{"formula": "Zr4Al3", "sg": "P6/mmm", "case": "interstitial N next to a vacancy of Zr, vacancy on the 2d Zr site", "xc": "RPBE", "remark": "not checked against measurements; probably only metastable against splitting into two defects", "formation energy relative to the most stable N site in the extreme Zr-rich limit, where a native defect has zero formation energy [eV]": 3.83, "formation energy relative to the most stable N site in the extreme Al-rich limit, where a native defect has zero formation energy [eV]": 2.65, "E_f − E_f,min for N sites at mid-range chemical potentials [eV]": 3.24}